DFT results

TiPdAu intermetallic [I4mm] by PET-OMAD-S (machine-learned potential) => enthalpy of formation -0.63 eV/atom
zinc blende LiBr, I-on-Br substitution (IBr), site fraction 1/27 by PBEsol => ΔE$_{sub}$ 0.63 eV
YPd$_2$Sn intermetallic [Fm-3m], (110) facet, t$_{film}$ = 7.1 Å by r²SCAN => mean nearest-neighbor separation 2.820 angstrom, z$_{max}$ − z$_{min}$ of the slab's atomic positions 4.959 angstrom, shortest nearest-neighbor distance 2.758 angstrom
NbMoSi$_2$C$_4$ [P3m1], Ta-on-Mo substitution (TaMo), site fraction 1/4 by HSE06 => density of states within about 0.4 eV of the Fermi energy 0.269 states/eV per atom
Au$_3$Cu$_3$Ga intermetallic [P6$_3$/m], (0001) facet, t$_{film}$ = 11.2 Å by vdW-DF-cx => work function Φ 5.00 eV
TeSe [P212121], (001) surface, 11.0 Å film by r²SCAN (remark: doubtful) => work function Φ 4.93 eV
manganese zinc carbide Mn$_2$ZnC, (11-20)-oriented film, ≈8-Å-thick layer with the outermost Mn substituted by Cr, indices in the ordered crystal's lattice basis by PBEsol => density of states within about 0.2 eV of the Fermi energy 0.949 states/eV per atom, spin polarization P close to the Fermi level 21.76 %, highest spin moment of any atom 1.812 μB
Mg$_2$ZnS$_2$Se(100) slab [Cmc2$_1$], t$_{film}$ = 17.9 Å by HISS => theoretical smallest direct gap 4.297 eV
KNaLaNbO$_5$ [P4/nmm], Mo-on-Nb substitution (MoNb), site fraction 1/4 by r²SCAN (remark: doubtful: differences from other cells or methods may come from unequal k-meshes, smearings or other settings) => highest spin moment of any atom 0.516 μB
cesium lead arsenide CsPbAs [Cm], Rb-on-Cs substitution (RbCs), site fraction 1/12 by HSE06 (remark: doubtful: it includes the strain energy of another functional's geometry) => ΔE$_{sub}$ 0.05 eV
VFe$_2$Ga intermetallic [Fm-3m], Ge-on-Ga substitution (Ge$_{\mathrm{Ga}}$), site fraction 1/8 by PBEsol => density of states within about 0.4 eV of the Fermi energy 0.828 states/eV per atom
Zn4SSe2Te [R3m], O substituting for S, 1 in 4 by r²SCAN => theoretical energy gap between occupied and unoccupied states 0.089 eV
La8SiBi5 [I-4], neutral Si interstitial, 28-atom cell, from the pure elements by LDA (remark: doubtful: it includes the strain energy of another functional's geometry) => formation energy E$_f$ -0.50 eV
Hf$_2$VPt intermetallic [P4/mmm], (110) facet, t$_{film}$ = 4.6 Å by optB86b-vdW => work function Φ 4.12 eV
sodium lithium niobium selenide NaLiNb$_2$Se$_4$ [P-3m1] by PET-MAD-S 1.6 (machine-learned potential) (remark: without LO-TO splitting) => ω$_{max}$(Γ) 309 cm-1
InAl$_5$N$_3$As$_3$ [Cm], neutral Al antisite on the As site (AlAs) (site 2 of 3), 36-atom supercell by r²SCAN => average outward displacement of the defect's nearest neighbors 0.014 angstrom, greatest distance moved by any host atom 0.408 angstrom
potassium actinium chloride KAcCl$_4$ [P4/mmm], neutral K antisite on the Ac site (KAc), 24-atom supercell, elemental reference states by PBEsol => formation energy E$_f$ 7.97 eV
lanthanum palladium boride La$_2$Pd$_6$B [R-3m], Al-on-B substitution (AlB), site fraction 1/4 by HSE06 => ΔE$_{sub}$ -1.33 eV
ZrPtSe$_2$Te$_2$ [P3m1], neutral Te vacancy (VTe) (site 4 of 4), 36-atom supercell by rVV10 (remark: doubtful) => density of states within about 0.4 eV of the Fermi energy 0.369 states/eV per atom
Ba$_2$Pd$_4$SbBi$_3$ [C222], Pb-on-Bi substitution (PbBi) (4-fold site), site fraction 1/9 by PBEsol => ΔE$_{sub}$ 0.24 eV
lanthanum cobalt copper carbide La$_2$CoCuC [P4/mmm], neutral native Co interstitial (Co$_{\mathrm{i}}$), 30-atom supercell by LDA => density of states within about 0.4 eV of the Fermi energy 0.596 states/eV per atom
B2 NpAs(110) slab, t$_{film}$ = 9.7 Å by PBEsol => net magnetization 1.98 μB/atom
silver gold mercury oxide AgAuHgO$_4$ [P-1] by PBEsol => atomic volume 12.9 A^3/atom
TaPdCu$_4$ intermetallic [F-43m], Ag-on-Pd substitution (AgPd), site fraction 1/4 by BLYP (remark: doubtful: it includes the strain energy of another functional's geometry) => ΔE$_{sub}$ 1.11 eV
Bi$_2$Se$_2$Te [R3m], two-dimensional (2D) nanosheet, 1L nanosheet by r2SCAN+D4 => cleavage energy E$_{cl}$ 0.26 J m-2
tantalum nickel telluride TaNiTe$_2$ [Pmna] by PBEsol+DMFT => largest paramagnetic-state d-shell local moment at long times 0.035 μB, largest instantaneous d-shell magnetic moment 0.979 μB, quasiparticle mass renormalization 1.068
Ti4Al5 [I4/mmm] by OFR2 => density of states within about 0.2 eV of the Fermi energy 0.792 states/eV per atom
Y$_2$AuZn$_3$Ga$_4$ intermetallic [C222], Al-on-Ga substitution (AlGa) (site 1 of 3), site fraction 1/12 by r²SCAN => a-axis length 5.853 angstrom, b-axis lattice constant 5.858 angstrom, c-axis lattice parameter 10.68 angstrom, mean dopant–neighbour distance over the 4 closest atoms 2.539 angstrom, relative variation of the volume per atom -0.022 %
Sr2PtCu3As4 [P-4m2] by rev-vdW-DF2 (remark: doubtful: it includes the strain energy of another functional's geometry) => enthalpy of formation -0.54 eV/atom
BaAg$_2$Al intermetallic, (11-20)-oriented film, ≈11-Å-thick layer with the outermost Ag substituted by Li, indices in the ordered crystal's lattice basis by HSE06 => density of states within about 0.2 eV of the Fermi energy 0.634 states/eV per atom
monoclinic WO3 [P21/c], Si substituting for W (site 2 of 2), 1 in 8 by r2SCAN+rVV10 => ΔE$_{sub}$ 3.56 eV
GaAlCl4 [P21/c] by HSE06 => theoretical smallest direct gap 5.369 eV